1. reaction MoO2(acac)2* → MoO2(acac)* + acac* on Mo(110) precovered with 14.3 Al per nm², 1.75 nm² cell, acac: acetylacetonate: r2SCAN+rVV10//rev-vdW-DF2 (remark: the same calculation in rev-vdW-DF2 missed its lab check on clean surfaces' barriers; the barrier may be too high, as the path starts above the reactants' lowest state; a lower path, on which other bonds change too, may exist; only an estimate, as no saddle converged; further bonds break past the saddle) barrier height from the adsorbed reactant to the transition state 1.84 eV, saddle-point energy with respect to the gaseous reactant -4.16 eV, transition-state energy relative to that on the clean surface, both referenced to the gas phase 2.41 eV
2. Rh(100): cyclo[C(CHO)CHCHCHCH]* → cyclo[C(CO)CHCHCHCH]* + H*: optB88-vdW//rev-vdW-DF2 (remark: the same calculation in rev-vdW-DF2 missed its lab check) barrier height from the adsorbed reactant to the transition state 0.81 eV